Computed values

LaY2Cu6 [P6/mmm] by r2SCAN meta-GGA -> heat of formation -0.2 eV atom⁻¹
Sc3MnRh4 [R-3m] by r2SCAN meta-GGA -> volume magnetization μ0M 0.42 T, spin polarization at the Fermi level 23 %
C6H10N18O4 [P2_1/c] by r²SCAN+rVV10 -> splitting of the top two valence bands 0.00 eV
Sc6As2TeSe3 [C2/m] by r2SCAN meta-GGA -> reflectance at a wavelength of 450 nm 28 %, reflectance at a wavelength of 550 nm 23 %, reflectance at a wavelength of 633 nm 19 %, reflectance at a wavelength of 650 nm 19 %
SrFe3(CO3)4 [R3] by r²SCAN+U -> avg. Bader vol. (Sr) 16.1 Å3, avg. Bader vol. (Fe) 9.8 Å3, avg. Bader vol. (C) 3.0 Å3, avg. Bader vol. (O) 13.4 Å3
Li2B3O4F3 [P2_12_12_1] by r2SCAN meta-GGA -> incompressibility 34 GPa
CsTaTeO6 [P312] by r2SCAN meta-GGA -> electron density-of-states effective mass 1.0 m_e, Nc at 300 K 2.6e+19 per cm³, energy offset of the second conduction band from the first 2.49 eV, hole eff. mass 4.0 m_e, hole DOS mass mdh 3.7 m_e, effective density of states for holes at T = 300 K 1.8e+20 per cm³
AuSe4S2Cl2 [P-1] by r²SCAN+rVV10 shifted to the HSE06 gap -> calculated optical absorption onset relative to Eg 0.12 eV, absorption threshold for vertical transitions at α = 10 μm⁻¹ 1.17 eV, ideal solar cell efficiency for a 0.5 μm thick absorber with direct absorption only 20.9 %
Y2MoRu5B2 [P4/mbm] by r2SCAN meta-GGA -> electric field gradient Vzz at B -0.08 ×10²¹ V/m², boron electric field gradient (EFG) asymmetry parameter 0.90, size of the B NMR quadrupolar coupling CQ 0.074 MHz, B NQR frequency ν_NQR (highest line) 0.042 MHz
Au2ZnSn2 [P2_1/m] by r2SCAN meta-GGA -> DOS at the Fermi level (SOC included) 0.34 per eV per atom
Ti3Pd2Zn2 [R-3m] by r2SCAN meta-GGA -> ωp 2.31 eV, RMS Fermi velocity 2.29 ×10⁵ m/s, interconnect figure of merit ρλ 23.7 ×10⁻¹⁶ Ω m², lowest Drude plasma frequency 2.18 eV, plasma frequency along the direction where it is highest 2.55 eV, resistivity scaling figure of merit ρλ for the best axis 22.6 ×10⁻¹⁶ Ω m²
Li3Mn4PaO12 [Im-3] by r²SCAN+U -> mean local plus induced spin moment per Mn atom 3 μ_B
RbPHS3 [C2/m] by r2SCAN meta-GGA -> energy above hull (E_hull) 0.0 meV atom⁻¹, atomisation energy per atom 3.25 eV atom⁻¹, crystallographic density Dx 2.49 g/cm³
CuNiS2 [Pmn2_1] by r2SCAN meta-GGA -> ωp 2.47 eV, RMS Fermi velocity 3.06 ×10⁵ m/s, interconnect figure of merit ρλ 25.5 ×10⁻¹⁶ Ω m², lowest Drude plasma frequency 1.66 eV, plasma frequency along the direction where it is highest 3.43 eV, resistivity scaling figure of merit ρλ for the best axis 13.4 ×10⁻¹⁶ Ω m²
HfVInC [P6_3mc] by r2SCAN meta-GGA -> magnetic moment per atom 0.0 μ_B/atom
CsRb2KAu4 [R-3m] by r2SCAN meta-GGA -> electron effective mass m* 0.27 m_e